First-principles data

crystal & symmetry & functional & remark & unit-cell parameter a [Å] & lattice parameter c [Å] & crystal density [g/cm^3] & mean nearest-neighbour (NN) spacing [Å] & shortest Mn–neighbor distance in the first coordination shell [Å] & maximum distance from Mn to its first-shell neighbors [Å] \\
\hline
BaSrMn2O6 & P-6m2 & DFT-r2SCAN & not the ground state & 5.589 & 4.860 & 5.443 & 2.081 & 1.900 & 1.903 \\